Ni₄B₃ (P2₁/c), (102̄) slab, no spin by r²SCAN => work function 5.0 eV
ordered Ta₀.₈Nb₀.₂Re (R3̄m), (101̄1) slab by r²SCAN => work function 4.0 eV
Os3AlSi2 (P-3m1), (10-13) surface by r²SCAN => work function 5.0 eV
BaAc₄NiS₄ (Pmmn), (001) slab, no spin by r²SCAN => work function 1.1 eV
MnSi2 (I4/mmm), (211) surface by r²SCAN => work function 4.6 eV
Y3Pd4 (R-3), (11-20) surface by r²SCAN => work function 3.8 eV
Co₃SiN₄ (Pmn2₁), (210) slab by r²SCAN => work function 5.1 eV
Lu₂NiSi₆ (C2/m), (111) slab, no spin by r²SCAN => work function 3.9 eV
Ba4Hf2Nb4O13 (I4/mmm), (001) surface by r²SCAN => work function 1.3 eV
ThZrBi (C2/m), (001) surface by r²SCAN+rVV10 => work function 3.4 eV
NiPtSi2 (P21/m), (111) surface, no spin by r²SCAN => work function 4.9 eV
Ti2CBi (P63/mmc), (0001) surface by r²SCAN+rVV10 => work function 4.9 eV